Calculated properties

With HSE06-D3(BJ)//r²SCAN+rVV10, we obtain for the reaction Al-O-H* + Sn(NMe2)4 → Al-O-Sn(NMe2)3* + HNMe2 (next cycle's ligand exchange; following O-H* + AlMe3 → O-AlMe2* + CH4 and then O-AlMe2* + H2O → O-AlMe(OH)* + CH4 and then O-AlMe(OH)* + H2O → O-Al(OH)2* + CH4; the grafted Al is bonded to one O and one OH of the surface) on α-cristobalite SiO2(101) slab with 4.9 single Si–OH groups per square nanometer of surface (1.63 nm² supercell) (remark: not checked against measurements; includes a rearrangement of the surface; the starting surface has a lower form) an adsorption energy before reaction (negative if bound) of -1.63 eV.